Computed values

* orthorhombic K$_2$NaLiSSe [Pmm2], +0.5% (100) biaxial strain: v2-sregTM theoretical electronic band gap 2.68 eV
* tetragonal Zr$_2$RuZn [P4/mmm]: DFT (LDA) theoretical electronic band gap 0.00 eV
* tetragonal gallium(III) phosphide [P4$_2$/mnm]: DFT-r2SCAN theoretical electronic band gap 1.43 eV; vs experiment: GaP (zinc blende, F-43m): band gap 2.26 eV (indirect)
* monoclinic Cs$_2$KRbAu$_2$P$_2$ [Pm]: DFT-HSE06 theoretical electronic band gap 1.43 eV
* trigonal SrCa$_2$P$_2$ [P$\bar{3}$m1]: MS2 theoretical electronic band gap 1.95 eV
* monoclinic Be$_2$ZnSe$_3$ [Cc], +3.6% (001) biaxial strain: DD-r²SCANH theoretical electronic band gap 3.90 eV
* tetragonal Cs$_2$SrF$_4$ [I4/mmm], at 4 GPa: r²SCAN+D4 theoretical electronic band gap 6.86 eV
* rhombohedral MgCd$_2$InPd$_6$Si$_2$ [R3m]: AM05 theoretical electronic band gap 0.00 eV
* rhombohedral gold cyanide [R3m]: GW (G₀W₀@r²SCAN) theoretical electronic band gap 5.57 eV
* cubic CoMn [Pm$\bar{3}$m]: SCAN+rVV10 theoretical electronic band gap 0.00 eV
* SrBi2O6 [P-31m]: HISS theoretical electronic band gap 3.48 eV; vs experiment: optical gap 2.0 eV (diffuse reflectance)
* tetragonal Be$_2$SSe [P$\bar{4}$m2]: AM05 theoretical electronic band gap 2.45 eV
* trigonal Ge$_2$SnS$_2$Se [P3m1]: HSEsol theoretical electronic band gap 0.44 eV
* orthorhombic MnCo$_2$Sn$_3$ [Cmmm]: HSEsol (remark: doubtful: it relaxed to a cell whose proportions differ from the given one's by over 8%) theoretical electronic band gap 0.00 eV
* Ga7NAs6 [R3m], on the lattice of Ga7NP6: DFT-HSE06 theoretical electronic band gap 0.00 eV
* WPt3 [Pm-3m]: HSE03 theoretical electronic band gap 0.00 eV
* cubic Au$_7$Sn [Fm$\bar{3}$m], at the lattice parameters of Pt$_7$Sn: DFT-HSE06 theoretical electronic band gap 0.00 eV
* rhombohedral In$_4$GaP$_3$Sb$_2$ [R3m]: DFT-PBEsol theoretical electronic band gap 0.00 eV
* tetragonal AlInO$_2$ [I4mm], +2% uniaxial strain parallel to [110]: DFT-r2SCAN theoretical electronic band gap 2.75 eV
* ST12 silicon: DFT-HSE06 theoretical electronic band gap 1.74 eV; vs experiment: Si (phase not stated): band gap 1.12 eV (indirect, intrinsic)
* IrGaO4 [Cmmm]: r²SCAN+rVV10 theoretical electronic band gap 0.00 eV
* LaYCu2Ga2 [P-3m1]: DFT-PBEsol theoretical electronic band gap 0.00 eV
* monoclinic Ag$_2$GaAl$_2$ [P2/m]: DFT-HSE06 theoretical electronic band gap 0.00 eV
* tetragonal BaAg$_2$GaGe [I$\bar{4}$m2]: DFT-HSE06 theoretical electronic band gap 0.00 eV